crystal & system & theory & remark & avg. bond length (stretching bonds) [Å] \\
\hline
SiO$_{2}$ (amorphous, surface OH: 4.1 nm⁻²) & band of the O-H stretch of hydrogen-bonded OH bonded to Si (one mode per cell) at the reacting site after the step O-H* + O-HfBr3* → (O)2HfBr2* + HBr (earlier: HfBr4 binds at O-H and loses Br as HBr), 1.5 nm² cell & PBEsol & one small patch, and a learned potential made the glass; the product may have lower forms & 0.989 \\